Calculated properties

formula, space group, case, observed, theory, remark, result
ZnSb2, Pbca, -, -, r²SCAN, -, "max. principal κL (300 K, BTE, r2SCAN) 8.39 W/mK"
Sc4Ca3O8, Cmcm, -, -, r²SCAN, -, formation energy from the elements -3.37 eV/atom
HgSr2SbO6, Fm-3m, -, -, r²SCAN, -, V/N 14.2 Å^3/atom
1T-GeS2, -, -, -, "r2SCAN with the gap of HSE06, with independent particles", -, largest principal static electronic refractive index n(0) 2.94; WDD single-effective-oscillator energy Eo 5.3 eV
RbInBr2, Pnma, start: r²SCAN, -, G0W0@r2SCAN, -, G0W0-corrected r2SCAN minimum direct band gap 1.97 eV; G₀W₀/r²SCAN gap difference Eg(direct) − Eg(fundamental) 0.00 eV
TaAgSi2O7, P4bm, -, -, r²SCAN, -, formation energy from the elements -2.64 eV/atom
Sn2Ir2LuLi, P6_3/mmc, -, -, GGA-PBEsol, -, V/N 18.2 Å^3/atom
TmYO2BrCl, P3m1, -, -, HSE06, 4f levels left out, computed VBM–CBM gap 4.95 eV
LiAlW4Si7N16, R-3m, -, -, r²SCAN, -, V/N 10.5 Å^3/atom
Cu3CaSe3, P6_3/mmc, -, -, "r2SCAN, for the best-conducting or the mean polarisation", -, lowest plasmon resonance energy (max-conductivity or avg. polarization) 1.50 eV
WC-type CrC, P-6m2, -, -, r²SCAN, -, V/N 8.2 Å^3/atom
Re2NbTa2, I4/mmm, spin-orbit: if heavy, -, "the Boltzmann equation for a metal (on r2SCAN's electron-phonon coupling, with PBEsol's spin-orbit correction)", -, "intrinsic (phonon-limited) resistivity ρe-ph at T = 300 K (r²SCAN plus SOC correction, if any) 4.65 μΩ-cm; phonon-limited electrical resistivity at 300 K in the lowest-resistivity direction 3.92 μΩ-cm; ratio of the largest to the smallest principal resistivity 1.90; electron mean free path λ at 300 K (r2SCAN, with any SOC correction) 38.6 nm; Drude relaxation time at 300 K (r2SCAN, with any spin-orbit correction) 44.3 fs; r2SCAN resistivity of a square wire of width 8 nm at 300 K, including any spin-orbit correction 23.9 μΩ-cm"
Mo2I, P-3m1, -, -, r²SCAN, -, V/N 19.2 Å^3/atom
Sn4Pa, I4/m, (121) surface plane, -, GGA-PBEsol, -, surface formation energy 0.85 J m-2
InS, Pnma, -, InS (Pnnm): formation enthalpy = -0.7157 eV/atom (298.15 K), r2SCAN+rVV10, -, formation energy from the elements -0.69 eV/atom
Si2OS3, P-4n2, -, -, "a learned potential, harmonic, on a structure that the potential relaxed and DFT didn't", -, "lowest Γ-point optical phonon frequency from a machine-learned potential (negative if imaginary) 53 cm-1; highest Γ-point phonon frequency without LO-TO splitting (machine-learning potential) 1127 cm-1; phonon ω_min over cell-doubling q (ML potential, < 0 if imaginary) 27 cm-1; imaginary soft-mode frequency from an ML potential (most negative value, 0 if none) 0 cm-1; highest phonon wavenumber calculated with a machine-learning force field 1130 cm-1; MLIP-predicted mean phonon wavenumber 376 cm-1"